Calculated properties

Zn2Ge2SbAs3 in C2 by HSE06 -> energy of mixing from ZnGeAs2 and ZnGeSb2 in the I-42d structure 16.97 meV/atom